PtIn5 in I4/mcm, (110) surface, 3.5 Å film | r2SCAN | surface energy per unit area: 0.64 J m-2
Ni3In4 in C2/m, (001) slab, slab thickness = 4.9 Å | r2SCAN | surface energy per unit area: 1.03 J m-2
ordered BaSe0.8Te0.2 in Immm, (100) slab, slab thickness = 7.0 Å | PET-OMAD-S (machine-learned potential) | surface energy per unit area: 0.63 J m-2
Ba2MgSO6 in Fm-3m, (110) slab, slab thickness = 8.2 Å | PET-MAD-S 1.6+D3(BJ) (machine-learned potential) | surface energy per unit area: 1.48 J m-2
MnSbS2Cl in Pnma, (010) slab, slab thickness = 5.7 Å | r2SCAN (remark: not the ground state) | surface energy per unit area: 0.60 J m-2
SrNi2Ga2 in P4/nmm, (100) slab, slab thickness = 4.2 Å | r2SCAN | surface energy per unit area: 0.94 J m-2
Pb4SnS5 in I4/m, (110) slab, slab thickness = 19.7 Å | HSE06 | surface energy per unit area: 0.20 J m-2
AgAsO3 in C2/m, (110) surface, 8.2 Å film | LDA | surface energy per unit area: 0.95 J m-2